- H-elimination step cyclo[C(CHCH)CHCHCHCH]* → cyclo[C(CHC)CHCHCHCH]* + H* on an Ni(111) slab: RPBE//rev-vdW-DF2 E_a from the adsorbed reactant 0.64 eV
- Re_Mo in free-standing monolayer 2H-MoS2: r2SCAN+rVV10 (remark: depends on the cell's size; such values missed their lab check) (0/+1) thermodynamic transition level above the valence band edge 1.24 eV, (0/+1) thermodynamic transition level below the conduction band edge 0.53 eV, ε(+1/0) vs. vacuum -4.92 eV
- perovskite SrHfO3, (110) film at +2% biaxial strain, space group Pnma: DFT (LDA) (remark: not checked against measurements) calculated bandgap energy 3.99 eV
- α-cristobalite SiO2(101) with 4.9 single silanols per nm², etch step (*O)2GeF2 + HCl(g) → (*O)GeClF2 + *OH (HCl breaking the Ge-O back bond; once the site has reacted with 1 HF; Ge in place of the reacting Si atom), 1.63 nm² cell: HSE06-D3(BJ)//r2SCAN+rVV10 with a ωB97M-V cluster correction (remark: r2SCAN+rVV10 missed its lab check on barriers) E_act (adsorbed reactants → TS) 1.15 eV, E_TS (relative to separated reactants) 0.77 eV, backward barrier 1.14 eV
- Cu-doped Σ7 (321)[-111] symmetric tilt grain boundary in fcc Ir, preferred segregation site, areal solute density 1/0.83 nm⁻²: DFT-r2SCAN shortest Cu-Ir distance from the solute 2.71 angstrom, Bader charge of the copper solute 0.39 e, Voronoi volume V_V of solute Cu 14.4 Å3
- AlMe2(OiPr) adsorbed on Si(100)-(2×1), with one OH and one H on each dimer, and every OH on the same side of the row, coverage 0.85 per nm², intact: RPBE-D3//r2SCAN+rVV10 (remark: not checked against measurements; counts from the monomer, though the vapour can be largely dimers) ΔE_ads (negative means binding) -1.40 eV
- Cu(111) with 0.25 ML of adsorbed O: r2SCAN+rVV10 (remark: the added element's arrangement is assumed) d-band center position of Cu in the first atomic layer, with E_F as zero -2.84 eV
- vacuum-separated ZrO2 (001) slab containing 6 cation planes and constructed from the non-centrosymmetric orthorhombic structure (space group Pca2_1), in-plane lattice biaxially strained by -3%, c is the polar axis, negative face decorated with H⁺ and positive face with OH⁻, each at 1 per 25 Å²: HSE06 on r2SCAN+rVV10 geometries (remark: not checked against measurements; sensitive to the arrangement of H) vacuum level of the positively polarized surface relative to the negatively polarized surface -0.70 eV